Computed values

At the DD-RSH-CAM level, Cu at the Ga position in beta-gallium oxide (4i lattice site, nearest-neighbour shell of 6 O atoms, mean separation 2.00 Å) (remark: this charge state isn't settled) shows a shortest Cu–O separation, defect charge +2 of 1.91 angstrom, a displacement of Cu from the lattice site in charge state +2 of 0.15 angstrom, a shortest Cu–O separation, defect charge 0 of 1.93 angstrom, a displacement of Cu from the lattice site in charge state 0 of 0.04 angstrom, a shortest Cu–O separation, defect charge -1 of 1.96 angstrom and a displacement of Cu from the lattice site in charge state -1 of 0.02 angstrom.
According to DFT-HSE06, Al_Ga-H complex near the a-Al2O3/a-InGa3Zn2O8 interface (2.1 Å into the a-InGa3Zn2O8 from interface 1) (remark: one site in one model) has a net magnetic moment (spin only) in charge state +1 of 0.00 Bohr magnetons.
According to r2SCAN+rVV10 on rescaled rev-vdW-DF2 geometries, a single boron solute atom on a substitutional site 5.2 Å below the (111) surface of molybdenum (remark: the same calculation in rev-vdW-DF2 missed its lab check on pure metals) has a substitution energy of B for Mo (B referenced to gas-phase BH3 minus 3/2 H2, Mo to solid Mo) of 1.42 eV.
According to PBEsol + defect scattering theory, an Al vacancy defect in Ru2Al3 (I4/mmm) (Wyckoff position 4e (Al)) (remark: not checked against measurements) has an orientationally averaged specific residual resistivity (dilute limit) of 29.6 μΩ cm per at.%.
According to scalar-relativistic r2SCAN, a pair of neutral Fe and Pt atoms in vacuum (lowest state found, referenced to the free atoms) (remark: not checked against measurements; lacks spin-orbit coupling, which matters here) has a pair interaction energy at an interatomic distance of 1.6 Å of 4.265 eV, a pair interaction energy at an interatomic distance of 1.8 Å of -1.336 eV and a pair interaction energy at an interatomic distance of 2 Å of -3.271 eV.
According to optB88-vdW//rev-vdW-DF2, the reaction CHC(C)C* → CCC* + CH* on Ni(111) (remark: the same calculation in rev-vdW-DF2 missed its lab check) has an E_a from the adsorbed reactant of 0.57 eV.
At the transition-state theory on optB88-vdW//r2SCAN+rVV10 level, the reaction O-H* + Hf(NMe2)4 → O-Hf(NMe2)3* + HNMe2 (Hf(NMe2)4 = tetrakis(dimethylamido)hafnium) at a full inhibitor layer of 1,2,4-triazole (bound by triazole + OH* → C2H2N3* + H2O; 4.2 per nm²) on amorphous HfO2 with 6.7 OH per nm² (1.19 nm² cell, gas at 10 Pa) (remark: not checked against measurements; a surface atom is drawn up, over an unknown barrier; one patch of a glass that a learned potential made; with estimated vibrations) shows a log10 of the net turnover frequency in s⁻¹ at 150 °C, neglecting competing reactions of -4.5, a log10 of the net turnover frequency in s⁻¹ at 250 °C, neglecting competing reactions of -4.6 and a log10 of the net turnover frequency in s⁻¹ at 350 °C, neglecting competing reactions of -4.7.
At the r2SCAN + T-matrix and Boltzmann transport level, P at the Al position in aluminum nitride (AlN) (defect conc. 1E20/cm³, charge 0) (remark: this method missed its lab check) shows an average inverse relaxation time for phonon-defect scattering at 2 THz of 2.5 ns⁻¹, an average inverse relaxation time for phonon-defect scattering at 3 THz of 25 ns⁻¹, an average inverse relaxation time for phonon-defect scattering at 4 THz of 220 ns⁻¹, an average inverse relaxation time for phonon-defect scattering at 6 THz of 110 ns⁻¹, an average inverse relaxation time for phonon-defect scattering at 8 THz of 110 ns⁻¹ and an average inverse relaxation time for phonon-defect scattering at 12 THz of 120 ns⁻¹.
At the r2SCAN+rVV10 level, SiH2(NHtBu)2 adsorbed on hydroxylated monoclinic ZrO2(-111), with 4.5 bridging OH per nm² (associative (non-dissociative) adsorption at 0.75 nm⁻²) (remark: a bond of the surface opens) shows a largest change in C-N bond length on adsorption of 0.042 angstrom.
At the transition-state theory on ωB97M-V//r2SCAN+rVV10 level, the reaction [C5H9O2]* + Hf(NMe2)4 → NMe2* + [C5H9O2]Hf(NMe2)3 (Hf(NMe2)4 = tetrakis(dimethylamido)hafnium) at a full inhibitor layer of pivalic acid (bound by tBuCOOH + OH* → C5H9O2* + H2O; 2.8 per nm²), less one molecule per cell, on amorphous SiO2 with 4.1 OH per nm² (1.45 nm² cell, gas at 10 Pa) (remark: not checked against measurements; an unconfirmed saddle; one patch of a glass that a learned potential made; the slab has a lower form; with estimated vibrations) shows a base-10 logarithm of the unimolecular rate constant from the adsorbed state in s⁻¹ at 250 °C of -0.4.
According to DFT (LDA), polar orthorhombic (Pca21) HfO2 with Mg on 3.12% of the cation sites and compensating vacancies on 1.56% of the O sites (stress-free, one quasi-random Hf31MgO63 cell) (remark: not checked against measurements) has a bulk modulus K (VRH) of 231 GPa and a Hill-averaged shear modulus of 113 GPa.
At the ωB97M-V/SMD//B3LYP-D4 level, the aqueous cleavage of the Si-O bond of Si(CH3)3-OSiH3 (a cluster model of a low-k organosilicate) by water (helped by H2PO4⁻) (1 M etchant, +3 explicit H2O, direct reaction, no adduct formed) (remark: this method missed its lab check; the change with temperature is unreliable) shows a ΔG‡ at 80 °C (maximum rise in G from the reactants or any prior minimum) of 137.9 kJ/mol, a log10 of the pseudo-first-order Eyring rate constant per bond in s⁻¹ at 80 °C and 1 mol/L etchant of -7.5, a ΔG‡ at 160 °C (maximum rise in G from the reactants or any prior minimum) of 151.6 kJ/mol and a log10 of the pseudo-first-order Eyring rate constant per bond in s⁻¹ at 160 °C and 1 mol/L etchant of -5.3.